First-principles data

When a Hf1 Mg1 Sn2(11-20) slab [R-3m] (t_film = 8.3 Å) is calculated with HSE12, the electronic density of states near the Fermi level (within about 0.2 eV) is 0.360 states/eV per atom.
We ran r²SCAN on a La3 N6 Ta2(101) slab [I4/mmm] (t_film = 4.0 Å) and found that its electronic density of states near the Fermi level (within about 0.2 eV) is 0.483 states/eV per atom.
We ran PBEsol on the (0001) surface of Cr2Mn [P-3m1] (12.2 Å film) (remark: doubtful) and found that its electronic density of states near the Fermi level (within about 0.2 eV) is 1.329 states/eV per atom.
We ran HISS on an Al1 Au2(010) slab [Cmc2₁] (t_film = 4.4 Å) and found that its electronic density of states near the Fermi level (within about 0.2 eV) is 0.252 states/eV per atom.
When a thin (100)-oriented layer of Ag4 Al3 (thickness ≈ 11 Å, indexed as {211} in the underlying cubic cell, Cu substituted for the outermost Ag) is calculated with LDA, the electronic density of states near the Fermi level (within about 0.2 eV) is 0.346 states/eV per atom.
We ran HSE06 on a (10-10) film of Fe3Sn (about 9 Å thick, with Ge for the outermost Sn) and found that its electronic density of states near the Fermi level (within about 0.2 eV) is 0.309 states/eV per atom, its spin polarization ratio near the Fermi energy is -36.75 % and its highest spin moment of any atom is 3.073 μ_B.
We ran PBEsol on an Al5 Co1 Ni2 Ru2(110) slab [P4mm] (t_film = 8.3 Å) and found that its electronic density of states near the Fermi level (within about 0.2 eV) is 0.579 states/eV per atom.
We ran PBEsol on a C2 Hf2 N1 Zr1(11-20) slab [P3m1] (t_film = 4.9 Å) and found that its electronic density of states near the Fermi level (within about 0.2 eV) is 0.457 states/eV per atom.